Computed values

HISS predicts that the (1 1 0) facet of GaZnSc2 (Fm-3m) (9.3 Å slab) has a work function of 4.0 eV.